scandium aluminate(001) surface in #12, thickness t = 11.5 Å / GGA-PBEsol / ionization potential (IP) 6.52 eV